- Nb2Cu(101) surface in I4/mcm, #140, 3.8 Å slab: DFT-PBEsol mean density of states in a window of roughly ±0.2 eV centred on EF 1.040 states/eV per atom
- Pd7In(100) surface in I4/mmm, #139, 9.8 Å slab: DFT-PBEsol WF 5.03 eV
- Nb4Ru5Ir(100) surface in P-1, #2, 8.9 Å slab: DFT (LDA) (remark: doubtful: it includes the strain energy of another functional's geometry) surface energy γ 2.85 J/m^2
- MgCd4S3Se2 in R3m: r²SCAN+D3(BJ) calculated energy band gap 1.31 eV
- BaSrSe2O8 in R-3, #148, N_O defect (3-fold site), substitution level 1/32: DFT-r2SCAN total magnetic moment per cell 1 Bohr magnetons, highest spin moment of any atom 0.638 Bohr magnetons
- TaMn2Ge in P4/mmm, #123, Hf_Ta defect, substitution level 1/8: PBEsol+DMFT largest long-lived d-shell local moment in the paramagnetic state 0.606 Bohr magnetons, highest instantaneous on-site magnetic moment of the d electrons 1.944 Bohr magnetons
- NaCl-type indium monotelluride, neutral V_In defect, simulation box of 32 atoms: DFT-r2SCAN mean outward displacement of first-shell atoms from the defect site 0.032 angstrom, maximum displacement of a host atom from its unrelaxed position 0.036 angstrom
- AuPO4 in I-4: HSE06+BSE binding energy Eb of the lowest-energy direct exciton 1.435 eV, lowest bright exciton energy 1.985 eV